According to GGA-PBE, Pd1 Sn2 [#225] has a net spin moment of 0.0 μB per atom.
According to r²SCAN, Mg3 Zn1 [#194] has a net spin moment of 0.0 μB per atom.
At the r2SCAN+rVV10 level, Al1 B1 Cs2 S4 [#59] shows a net spin moment of 0.0 μB per atom.
At the r²SCAN level, Bi1 O6 Sr2 V1 [#36] shows a net spin moment of 0.0 μB per atom.
At the r2SCAN+rVV10 level, Ag1 Na3 Sn1 [#160] shows a net spin moment of 0.0 μB per atom.
At the r²SCAN level, Cu1 H4 Hf3 [#123] shows a net spin moment of 0.0 μB per atom.
At the GGA-PBE level, LiNiN [P-6m2] shows a net spin moment of 0.0 μB per atom.
According to r²SCAN, Ag8 Yb1 [#139] has a net spin moment of 0.0 μB per atom.
According to r2SCAN+rVV10, F2 I1 Rb1 [#166] has a net spin moment of 0.0 μB per atom.
At the HSE06+D3 level, Se2 W1 [#194] shows a net spin moment of 0.0 μB per atom.
At the r²SCAN level, Pd2 Sn1 Te6 [#164] shows a net spin moment of 0.0 μB per atom.
According to r²SCAN, Ir2 Li7 Pb1 [#65] has a net spin moment of 0.0 μB per atom.